Computed values

- GaScO3 (space group #161): DFT (PBEsol) bulk elastic modulus 188 GPa
- Na3LiH8O4Cl4 (space group C2/m): SevenNet-0 (machine-learned potential) bulk elastic modulus 20 GPa
- CuCo (space group #12): PET-OMat-S (machine-learned potential) bulk elastic modulus 170 GPa
- MoTiN (space group #109): MACE-MPA-0 (machine-learned potential) bulk elastic modulus 235 GPa
- ordered CdTe0.5Se0.5 (space group #115): revPBE+D3(BJ) bulk elastic modulus 47 GPa
- ordered Al0.25Ga0.75Te0.5Se0.25S0.25 (space group #156): PET-OMAD-S+D3(BJ) (machine-learned potential) bulk elastic modulus 36 GPa
- Si3GeC2O4 (space group C2): PBE+D3(BJ) bulk elastic modulus 73 GPa
- ordered Sc3Mg0.5Cd0.5C (space group #225): vdW-DF-cx bulk elastic modulus 93 GPa